First-principles data

formula, space group, system, theory, remark, result
α-quartz SiO2, P3221, "Al on Si's site next to As on Si's site, charge +1, spin 1/2, about C1 symmetry, nucleus: Al with 4 O at 1.68 to 1.81 Å, part of the defect, 1.81 Å from the atom with the most spin", r²SCAN on HSE06 geometries, "HSE06, which gave the structure, may spread the hole too far; the sign means little, as η is near 1", quadrupole coupling eQVzz/h of ²⁷Al -10.1 MHz
amorphous In-Ga-Zn oxide (In:Ga:Zn = 2:1:1), -, "Ga atom (with a share of the trapped electrons; neighbours O at 1.85, 1.85 and 1.97 Å; nearest metal In at 2.77 Å; 5.24 Å from the defect) at interstitial H (charge -1; as a hydroxyl; nearest metals Ga at 2.4 Å, Zn at 2.6 Å, Ga at 2.6 Å, Ga at 2.6 Å and In at 2.9 Å)", LAK ΔSCF on r²SCAN geometries, "not checked against measurements; a learned potential made the glass; the structure isn't a minimum in HSE06; metals trap two of the electrons, and in HSE06 such forms are almost never as stable as charge +1; includes a lasting rearrangement of the glass; without the cell's charged background, about 0.2 eV higher per unit of positive charge", core-level Ga 2p binding-energy shift (relative to its element's mean in the defect-free film) -0.18 eV
"bare Si(100), with buckled dimers (p(2×2))", -, "etch step XeF2(g) → 2 F (each on 1 Si) + Xe (near the surface, with no covalent bond to it) (XeF2 breaking its Xe-F bond), 1.18 nm² cell", r²SCAN+rVV10, -, "change in the cell's outward dipole (with the products adsorbed, from the surface before the step) -0.01 e Å"
amorphous-phase InGaZnO4, -, "14 O atoms (those within 4 Å of the defect) at an O vacancy (charge 0; the missing O was bonded to 2 In, 1 Ga and 1 Zn; nearest metals In at 1.9 Å, Zn at 2.0 Å, Ga at 2.0 Å, In at 2.1 Å and Zn at 3.3 Å)", DFT-r2SCAN, not checked against measurements; a learned potential made the glass, mean initial-state O 1s binding-energy shift (relative to the same atoms without the defect) -0.05 eV